{"formula": "gas-phase reaction SiCl3(NHtBu) → SiCl3(NH2) + Me2C=CH2", "xc": "r2SCAN-D4//PBE0-D3(BJ)", "remark": "not checked against measurements", "single-step enthalpy barrier at 298 K [kJ/mol]": 240.8}
{"formula": "the gas-phase reaction GaMe2Cl + HF → GaMe2F + HCl", "xc": "PBE0-D3(BJ)", "remark": "not checked against measurements; the saddle lies below the separated products; the reactants first form a complex; the barrier from the reactants' complex may be much higher", "enthalpy of activation, ΔH‡, at T = 298 K for a single step, with separated reactants as the zero of enthalpy [kJ/mol]": -5.4, "Eyring activation entropy of one step at 298 K and 1 bar, with separated reactants as reference [J/(mol K)]": -140}
{"formula": "gas-phase proton-transfer reaction MoCl4 + HI → MoCl3I + HCl", "xc": "ωB97M-V//ωB97X-D3(BJ)", "remark": "this method missed its lab check on activation energies", "activation enthalpy at 298 K relative to the separated reactants on the triplet surface [kJ/mol]": 56.2}
{"formula": "gas-phase reaction Si(OCH3)3(CH2CH2CH3) + cyclo[OSiH2OSiH2] → Si(OCH3)2(CH2CH2CH3)(OSiH2OSiH2OCH3)", "case": "second reactant: a molecular model of a siloxane ring of two Si; surface modeled: silica", "xc": "PBE0-D3(BJ)//ωB97X-D3(BJ)", "remark": "not checked against measurements", "enthalpic barrier at 298 K from infinitely separated reactants along the singlet reaction path [kJ/mol]": -7.1}
{"formula": "gas-phase reaction HfCl3(NiPr2) → HfCl3(NHiPr) + propene", "xc": "ωB97M-V//PBE0-D3(BJ)", "remark": "not checked against measurements", "single-step enthalpy barrier at 298 K [kJ/mol]": 283.5, "ΔG‡ (298 K, 1 bar), one step [kJ/mol]": 278, "ΔG‡ (500 K, 1 bar), one step [kJ/mol]": 275, "ΔG‡ (700 K, 1 bar), one step [kJ/mol]": 272}
{"formula": "the gas-phase reaction Mo(NEtMe)6 + NH3 → Mo(NH2)(NEtMe)5 + HNEtMe", "xc": "PBE0-D3(BJ)", "remark": "not checked against measurements; the barrier from the reactants' complex may be much higher", "enthalpy of activation, ΔH‡, at T = 298 K for a single step, with separated reactants as the zero of enthalpy [kJ/mol]": 255.5, "Eyring activation entropy of one step at 298 K and 1 bar, with separated reactants as reference [J/(mol K)]": -193}
{"formula": "the gas-phase reaction SiCl(CH3)3 + Si(OH)2(OSiH3)2 → Si(CH3)3(OSi(OH)(OSiH3)2) + HCl", "case": "second reactant: a molecular model of a geminal silanol; surface modeled: silica", "xc": "ωB97M-V//ωB97X-D3(BJ)", "remark": "not checked against measurements", "enthalpic barrier at 298 K from infinitely separated reactants along the singlet reaction path [kJ/mol]": 93.0}
{"formula": "gas-phase reaction Mg(OiPr)2 + H2O → Mg(OH)(OiPr) + iPrOH", "xc": "ωB97M(2)//PBE0-D3(BJ)", "remark": "not checked against measurements; the saddle lies below the separated products; the reactants first form a complex; the barrier from the reactants' complex may be much higher", "enthalpy of activation, ΔH‡, at T = 298 K for a single step, with separated reactants as the zero of enthalpy [kJ/mol]": -79.5}
{"formula": "gas-phase reaction Hf(MeCp)2(CH3)2 + Si(NH2)4 → Hf(NHSi(NH2)3)(MeCp)(CH3)2 + MeCpH", "case": "second reactant: a molecular model of an amino group; surface modeled: silicon nitride; MeCpH: 1-methylcyclopentadiene", "xc": "PW6B95-D3(BJ)//ωB97X-D3(BJ)", "remark": "not checked against measurements; another of the model's groups binds in the highest saddle, which may lie too low", "enthalpic barrier at 298 K from infinitely separated reactants along the singlet reaction path [kJ/mol]": 90.8}
{"formula": "the gas-phase protolysis RuOF4 + HCl → RuOClF3 + HF", "xc": "CCSD(T)//ωB97X-D3(BJ)", "remark": "the same calculation in ωB97M-V missed its lab check on activation energies; part of the path wasn't followed, so the barrier may be higher; its basis overbinds saddles with such heavy atoms, so the barrier is probably too low", "enthalpic barrier at 298 K from infinitely separated reactants along the singlet reaction path [kJ/mol]": 33.6}
{"formula": "the gas-phase reaction RuCp2 + SiH(NH2)3 → RuHCp + Si(NH2)3(cyclo[CHCHCHCHCH])", "case": "second reactant: a molecular model of a hydride on nitride; surface modeled: silicon nitride", "xc": "r2SCAN-D4//ωB97X-D3(BJ)", "remark": "not checked against measurements; the saddle lies below the separated products; another of the model's groups binds in the highest saddle, which may lie too low", "enthalpic barrier at 298 K from infinitely separated reactants along the singlet reaction path [kJ/mol]": 194.8}
{"formula": "gas-phase reaction CoCp(CO)2 + Si(OH)(NH2)3 → Co(OSi(NH2)3)(CO)2 + CpH", "case": "second reactant: a molecular model of a silanol on nitride; surface modeled: silicon nitride", "xc": "PW6B95-D3(BJ)//ωB97X-D3(BJ)", "remark": "not checked against measurements; another of the model's groups binds in the highest saddle, which may lie too low; part of the path wasn't followed, so the barrier may be higher", "enthalpic barrier at 298 K from infinitely separated reactants along the singlet reaction path [kJ/mol]": 119.4}
{"formula": "gas-phase reaction SeMe2 + H2O → SeMe(OH) + CH4", "xc": "ωB97M-V//PBE0-D3(BJ)", "remark": "not checked against measurements; the barrier from the reactants' complex may be much higher", "enthalpy of activation, ΔH‡, at T = 298 K for a single step, with separated reactants as the zero of enthalpy [kJ/mol]": 349.0, "Δ‡G (one step, 298 K, 1 bar, from separated reactants) [kJ/mol]": 391, "Δ‡G (one step, 500 K, 1 bar, from separated reactants) [kJ/mol]": 419, "Δ‡G (one step, 700 K, 1 bar, from separated reactants) [kJ/mol]": 446}
{"formula": "the gas-phase protolysis Pt(CH3)2(cod) + CH3OH → Pt(CH3O)(CH3)(cod) + CH4", "case": "cod: 1,5-cyclooctadiene", "xc": "PBE0-D3(BJ)//ωB97X-D3(BJ)", "remark": "the same calculation in ωB97M-V missed its lab check on activation energies", "enthalpic barrier at 298 K from infinitely separated reactants along the singlet reaction path [kJ/mol]": 115.5}
{"formula": "gas-phase reaction HF + SiH3OSiOSiH3 → SiHF(OSiH3)2", "case": "second reactant: a molecular model of a twofold Si, which is a silylene; surface modeled: silica", "xc": "CCSD(T)//ωB97X-D3(BJ)", "remark": "not checked against measurements", "enthalpic barrier at 298 K from infinitely separated reactants along the singlet reaction path [kJ/mol]": 69.8}
{"formula": "the gas-phase reaction RuCpEt(CO)2 + H2 → RuCpH(CO)2 + C2H6", "xc": "PBE0-D3(BJ)", "remark": "not checked against measurements; oxidative addition wasn't searched", "enthalpy of activation, ΔH‡, at T = 298 K for a single step, with separated reactants as the zero of enthalpy [kJ/mol]": 183.9, "Eyring activation entropy of one step at 298 K and 1 bar, with separated reactants as reference [J/(mol K)]": -107}
{"formula": "gas-phase reaction Ge(OMe)4 + H2O → Ge(OH)(OMe)3 + MeOH", "xc": "r2SCAN-D4//PBE0-D3(BJ)", "remark": "not checked against measurements; the barrier from the reactants' complex may be much higher", "enthalpy of activation, ΔH‡, at T = 298 K for a single step, with separated reactants as the zero of enthalpy [kJ/mol]": 35.3}
{"formula": "gas-phase protolysis Ti(N(CH3)2)4 + N2H4 → Ti(N(CH3)2)3(NH2NH) + HN(CH3)2", "xc": "PBE0-D3(BJ)//ωB97X-D3(BJ)", "remark": "the same calculation in ωB97M-V missed its lab check on activation energies", "enthalpic barrier at 298 K from infinitely separated reactants along the singlet reaction path [kJ/mol]": 27.8}
{"formula": "gas-phase reaction Sc(Me-amd)Cp2 → Sc(CH3NC(CH2)NCH3)Cp + CpH", "case": "Me-amd: N,N'-dimethylacetamidinate", "xc": "ωB97M(2)//PBE0-D3(BJ)", "remark": "the same calculation in ωB97M-V missed its lab check on main-group barriers; the saddle lies below the separated products", "single-step activation enthalpy at 298 K [kJ/mol]": 237.7}
{"formula": "the gas-phase protolysis Ni(CH2CHCH2)Cp + HCOOH → Ni(HCOO)Cp + CH3CHCH2", "xc": "ωB97M-V//ωB97X-D3(BJ)", "remark": "this method missed its lab check on activation energies; spin-contaminated; part of the path wasn't followed, so the barrier may be higher", "enthalpic barrier at 298 K from infinitely separated reactants along the singlet reaction path [kJ/mol]": 57.0}
{"formula": "gas-phase reaction W(OEt)6 + H2O → W(OH)(OEt)5 + EtOH", "xc": "PBE0-D3(BJ)", "remark": "not checked against measurements; the barrier from the reactants' complex may be much higher", "enthalpy of activation, ΔH‡, at T = 298 K for a single step, with separated reactants as the zero of enthalpy [kJ/mol]": 63.1, "Eyring activation entropy of one step at 298 K and 1 bar, with separated reactants as reference [J/(mol K)]": -186}
{"formula": "the gas-phase protolysis Ga(CH3)3 + N2H4 → Ga(NH2NH)(CH3)2 + CH4", "xc": "PW6B95-D3(BJ)//ωB97X-D3(BJ)", "remark": "the same calculation in ωB97M-V missed its lab check on activation energies", "enthalpic barrier at 298 K from infinitely separated reactants along the singlet reaction path [kJ/mol]": 64.4}
{"formula": "the gas-phase protolysis RhCl(CO)2 + HCOOH → Rh(HCOO)(CO)2 + HCl", "xc": "r2SCAN-D4//ωB97X-D3(BJ)", "remark": "the same calculation in ωB97M-V missed its lab check on activation energies; the saddle lies below the separated products", "enthalpic barrier at 298 K from infinitely separated reactants along the singlet reaction path [kJ/mol]": -41.9}
{"formula": "RuCl2(CO)2 + HCl → RuHCl3(CO)2 (gas phase, oxidative addition)", "xc": "CCSD(T)//ωB97X-D3(BJ)", "remark": "the same calculation in ωB97M-V missed its lab check on activation energies; its basis overbinds saddles with such heavy atoms, so the barrier is probably too low", "enthalpic barrier at 298 K from infinitely separated reactants along the singlet reaction path [kJ/mol]": 56.1}